Computed values

crystal & method & remark & electronic reaction energy [eV] & reaction free energy with each gas at 1 bar (200 °C) [eV] & reaction free energy with each gas at 1 bar (300 °C) [eV] & reaction free energy with each gas at 1 bar (400 °C) [eV] \\
\hline
the reaction WH2Cp2(g) + 4 CH3CH2OH(g) → W(s) + 4 CH3CHO(g) + 5 C2H4(g) & optB88-vdW//rev-vdW-DF2 & this method missed its lab check, putting depositions too far uphill & 2.79 & -1.06 & -1.77 & -2.48 \\